DFT results

| Crystal | Space group | Method | Remark | E_f [eV atom⁻¹] |
|---|---|---|---|---|
| NbZn2Al3 | P4/mmm | TM | doubtful: the cell isn't fully relaxed | -0.07 |
| MgCd2ZnSO3 | Pm | DFT-HSE06 | - | -1.42 |
| Ca2La4Sn2ON | I4/mmm | MS0 | - | -1.33 |
| MgZr4InC2 | P-6m2 | r2SCAN+rVV10 | - | -0.72 |
| LuTa2Ru3 | P4/mmm | DFT-PBEsol | - | -0.42 |
| MgAgCl3 | R-3 | DFT-r2SCAN | - | -1.54 |
| LiAgCdSiSe3Te | P1 | optB88-vdW | doubtful: it includes the strain energy of another functional's geometry | -0.51 |
| SnPt3Se8 | C2/m | DFT (LDA) | doubtful: it includes the strain energy of another functional's geometry | -0.39 |